compound  space group  case  observed  theory  remark  result
monoclinic KO3Cl  -  F-on-Cl substitution, substitution level 1/8  -  r2SCAN+D3(BJ)-ATM  -  substitution energy 3.7 eV
TaV4Mo  #216  Nb-on-vanadium substitution, substitution level 1/16  -  GGA-PBEsol  doubtful: the average over energy may be far from the value at the Fermi level itself, and can even change the other way  electronic density of states near the Fermi level (within about 0.4 eV) 0.683 states/eV per atom
C54 titanium disilicide(001) slab  -  8.6-Å-thick slab  -  PBE+rVV10L  doubtful: it includes the strain energy of another functional's geometry  surface energy 2.2 J/m^2
InGa2Sb3(010) slab  #8  13.5-Å-thick slab  -  r²SCAN  -  calculated E_gap 0.7 eV
BiSbTe3  #160  atomically thin sheet, 2L  -  PBE+D3(BJ)  doubtful  valence band maximum below the vacuum level 4.9 eV
In2PAs  #160  Se-on-As substitution, substitution level 1/7  -  GGA-PBE  -  lattice parameter a 4.316 Å; lattice parameter c 21.11 Å; mean distance between the dopant and its 4 nearest neighbours 2.767 Å; relative change in mean atomic volume 1.352 %
γ-brass Cu5Zn8  -  neutral Zn vacancy defect (11-fold site), Zn-rich limit, 26-atom supercell  -  GGA-PBE  doubtful  energy of formation 0.7 eV
germanium monotelluride(001) slab  #62  6.4-Å-thick slab  GeTe (R3m): electron affinity = 4.2 eV (2e+20 carriers per cm³, from Al-Al2O3-GeTe junction, tunnelling)  GGA-PBE  -  CBM depth below vacuum 4.1 eV
ilmenite-type ZnSnO3  R-3  -  -  GGA-PBEsol  -  formation energy per atom -1.4 eV atom⁻¹
HfSSe  P2/m  neutral Hf vacancy (next to 2 S and 4 Se), 24-atom cell  -  PBE+D3(BJ)  doubtful: the moment doesn't fit the electron count, so bands are partly filled on this k-mesh  net spin magnetization integrated over the cell 1.182 μB; largest atomic spin magnetic moment 0.119 μB
Pd3PtGe2Si2  #6  -  -  GGA-PBEsol  doubtful: it includes the strain energy of another functional's geometry  formation energy per atom -0.5 eV atom⁻¹
WMoN2  #194  -  -  GGA-PBEsol  -  lattice parameter a 2.838 Å; lattice parameter c 11.37 Å
SiGeO4  #65  Sb-on-Ge substitution, substitution level 1/4  -  GGA-PBE  -  calculated largest energy gap near the Fermi level 1.546 eV; calculated HOMO-LUMO gap 0.000 eV
YSc2AlN4  #119  -  -  r²SCAN  doubtful: it includes the strain energy of another functional's geometry  energy relative to the composition-weighted average of YSc3N4 and YAl3N4 in their I4/mmm forms 75.45 meV atom⁻¹
HgMg2ZnS2Te2  #1  -  -  GGA-PBEsol  -  mean atomic volume 27 Å³ per atom
GaB5As6  Cm  Se substituting for As (site 5 of 6), 1 in 18  -  GGA-PBE  -  substitution energy 1.5 eV